Computed values

At the HSE06 with spin–orbit coupling level, Ge/Si$_{0.71875}$Ge$_{0.28125}$, (001) orientation, at the in-plane lattice constant of Ge shows a conduction band discontinuity ΔE$_c$ (positive if higher in Si$_{0.71875}$Ge$_{0.28125}$) of -0.546 eV, a valence band discontinuity ΔE$_v$ (positive if higher in Ge) of 0.386 eV, a calculated band gap of Ge of 0.716 eV and a calculated band gap of Si$_{0.71875}$Ge$_{0.28125}$ of 0.556 eV.

According to HSE06 with spin–orbit coupling, In$_{0.3125}$Ga$_{0.6875}$P/Al$_{0.1875}$Ga$_{0.8125}$As$_{0.25}$P$_{0.75}$, (001) orientation, at the in-plane lattice constant of GaAs has a conduction band discontinuity ΔE$_c$ (positive if higher in Al$_{0.1875}$Ga$_{0.8125}$As$_{0.25}$P$_{0.75}$) of -0.149 eV, a valence band discontinuity ΔE$_v$ (positive if higher in In$_{0.3125}$Ga$_{0.6875}$P) of -0.0909 eV, a calculated band gap of In$_{0.3125}$Ga$_{0.6875}$P of 1.96 eV and a calculated band gap of Al$_{0.1875}$Ga$_{0.8125}$As$_{0.25}$P$_{0.75}$ of 1.72 eV.

According to HSE06 with spin–orbit coupling, Si$_{0.1875}$Ge$_{0.8125}$/Si$_{0.53125}$Ge$_{0.46875}$, (001) orientation, at the in-plane lattice constant of Si$_{0.25}$Ge$_{0.75}$ has a conduction band discontinuity ΔE$_c$ (positive if higher in Si$_{0.53125}$Ge$_{0.46875}$) of -0.362 eV, a valence band discontinuity ΔE$_v$ (positive if higher in Si$_{0.1875}$Ge$_{0.8125}$) of 0.237 eV, a calculated band gap of Si$_{0.1875}$Ge$_{0.8125}$ of 0.932 eV and a calculated band gap of Si$_{0.53125}$Ge$_{0.46875}$ of 0.807 eV.

At the HSE06 with spin–orbit coupling level, GaAs/In0.375Al0.0625Ga0.5625As0.625P0.375 on GaAs(001) shows a conduction band discontinuity ΔE$_c$ (positive if higher in In$_{0.375}$Al$_{0.0625}$Ga$_{0.5625}$As$_{0.625}$P$_{0.375}$) of -0.0355 eV, a valence band discontinuity ΔE$_v$ (positive if higher in GaAs) of 0.0979 eV, a calculated band gap of GaAs of 1.30 eV and a calculated band gap of In$_{0.375}$Al$_{0.0625}$Ga$_{0.5625}$As$_{0.625}$P$_{0.375}$ of 1.37 eV.

At the HSE06 with spin–orbit coupling level, Al$_{0.625}$Ga$_{0.375}$As$_{0.875}$P$_{0.125}$/Ge$_{0.9375}$Sn$_{0.0625}$, (110) orientation, at the in-plane lattice constant of Ge (remark: this method failed a lab check: barrier for electrons) shows a conduction band discontinuity ΔE$_c$ (positive if higher in Ge$_{0.9375}$Sn$_{0.0625}$) of -0.276 eV.

At the HSE06 with spin–orbit coupling level, Si0.65625Ge0.34375/Si0.28125Ge0.71875 on Si0.5Ge0.5(001) shows a conduction band discontinuity ΔE$_c$ (positive if higher in Si$_{0.28125}$Ge$_{0.71875}$) of 0.277 eV, a valence band discontinuity ΔE$_v$ (positive if higher in Si$_{0.65625}$Ge$_{0.34375}$) of -0.322 eV, a calculated band gap of Si$_{0.65625}$Ge$_{0.34375}$ of 0.916 eV and a calculated band gap of Si$_{0.28125}$Ge$_{0.71875}$ of 0.870 eV.

At the HSE06 with spin–orbit coupling level, In$_{0.5}$Al$_{0.1875}$Ga$_{0.3125}$As$_{0.125}$P$_{0.875}$/Al$_{0.8125}$Ga$_{0.1875}$P$_{0.75}$Sb$_{0.25}$, (001) orientation, at the in-plane lattice constant of GaAs shows a conduction band discontinuity ΔE$_c$ (positive if higher in Al$_{0.8125}$Ga$_{0.1875}$P$_{0.75}$Sb$_{0.25}$) of -0.254 eV, a valence band discontinuity ΔE$_v$ (positive if higher in In$_{0.5}$Al$_{0.1875}$Ga$_{0.3125}$As$_{0.125}$P$_{0.875}$) of -0.226 eV, a calculated band gap of In$_{0.5}$Al$_{0.1875}$Ga$_{0.3125}$As$_{0.125}$P$_{0.875}$ of 2.01 eV and a calculated band gap of Al$_{0.8125}$Ga$_{0.1875}$P$_{0.75}$Sb$_{0.25}$ of 1.53 eV.

At the HSE06 with spin–orbit coupling level, In$_{0.8125}$Ga$_{0.1875}$As$_{0.0625}$P$_{0.9375}$/In$_{0.5}$Al$_{0.0625}$Ga$_{0.4375}$As, (001) orientation, at the in-plane lattice constant of In$_{0.625}$Al$_{0.375}$As shows a conduction band discontinuity ΔE$_c$ (positive if higher in In$_{0.5}$Al$_{0.0625}$Ga$_{0.4375}$As) of -0.272 eV, a valence band discontinuity ΔE$_v$ (positive if higher in In$_{0.8125}$Ga$_{0.1875}$As$_{0.0625}$P$_{0.9375}$) of -0.299 eV, a calculated band gap of In$_{0.8125}$Ga$_{0.1875}$As$_{0.0625}$P$_{0.9375}$ of 1.23 eV and a calculated band gap of In$_{0.5}$Al$_{0.0625}$Ga$_{0.4375}$As of 0.659 eV.